The point defect Al_Ti in a sheet of HfTi2Te6 (sublattice concentration 1/8) was studied in HSE06, where its substitutional energy equals 1.60 eV.

Within PET-MAD-S 1.6 (machine-learned potential), HfZr6In in No. 187 is found to have an incompressibility of 86 GPa.

The (1 0 0) face of dipalladium silicide (Pd2Si) in No. 129 (slab thickness = 5.6 Å) was studied in PBEsol, where its surface energy per unit area equals 1.56 J/m2.

Within PBEsol, the (0 1 0) face of CoPt6Ni5 in No. 65 (slab thickness = 17.1 Å) is found to have a vacuum work function of 5.40 eV.